Simulation summary

amorphous InGaZnO4 (a-InGaZnO4), O atom (bonded to 1 Ga and 3 Zn; 2.65 Å from the defect) at an O vacancy holding one H (charge -1; as H on metal; the missing O was bonded to 2 In and 2 Zn; nearest metals Zn at 1.6 Å, Zn at 2.2 Å, In at 2.3 Å, In at 2.6 Å and Zn at 3.1 Å) by r2SCAN (remark: such values missed their lab check; a learned potential made the glass; it may ionize in a larger cell; metals trap two of the electrons, and in HSE06 such forms are almost never as stable as charge +1; includes a lasting rearrangement of the glass) -> ¹⁷O quadrupolar coupling constant C_Q 2.60 MHz, quadrupolar asymmetry parameter ηQ 0.21